* tetragonal VRh6Ga (space group P4/mmm, no. 123), Rh-site Ir (next to 8 Rh and 4 V), 1 in 24: DFT-r2SCAN cell length a 3.794 Å, cell parameter along the c axis 7.574 Å, ⟨d⟩ from the doped site to its 12 NNs 2.659 Å, atomic volume change ΔΩ/Ω0 0.127 %
* orthorhombic Co5NiGe2Si4 (space group Pmm2, no. 25), Ni-site Au, 1 in 4: DFT-r2SCAN cell length a 3.806 Å, lattice parameter b 3.872 Å, cell parameter along the c axis 9.214 Å, ⟨d⟩ from the doped site to its 13 NNs 2.691 Å, atomic volume change ΔΩ/Ω0 2.086 %
* orthorhombic NbW2Ge2Si4 (space group Fmm2, no. 42), Nb-site Mn, 1 in 4: DFT-r2SCAN cell length a 4.595 Å, lattice parameter b 4.596 Å, cell parameter along the c axis 24.02 Å, ⟨d⟩ from the doped site to its 10 NNs 2.635 Å, atomic volume change ΔΩ/Ω0 -1.633 %
* chalcostibite copper antimony disulfide, Cu-site Cr, 1 in 8: DFT-r2SCAN cell length a 6.111 Å, lattice parameter b 3.802 Å, cell parameter along the c axis 14.62 Å, ⟨d⟩ from the doped site to its 4 NNs 2.403 Å, atomic volume change ΔΩ/Ω0 1.053 %
* Ru2IrSi3 (space group P4/mmm): DFT-r2SCAN cell length a 2.957 Å, cell parameter along the c axis 8.698 Å
* monoclinic Ni2CuAl4 (space group C2/m, no. 12), Ni-site Pd (site 2 of 2), 25% Pd: DFT-PBEsol cell length a 4.040 Å, lattice parameter b 4.042 Å, cell parameter along the c axis 22.97 Å, ⟨d⟩ from the doped site to its 8 NNs 2.641 Å, atomic volume change ΔΩ/Ω0 2.711 %
* marcasite-type cobalt diselenide: DFT-r2SCAN cell length a 4.882 Å, lattice parameter b 5.793 Å, cell parameter along the c axis 3.606 Å
* SrBPO5 (space group P31), Ge substituting for P, 1 in 9: DFT-r2SCAN cell length a 6.898 Å, cell parameter along the c axis 6.785 Å, ⟨d⟩ from the doped site to its 4 NNs 1.750 Å, atomic volume change ΔΩ/Ω0 0.807 %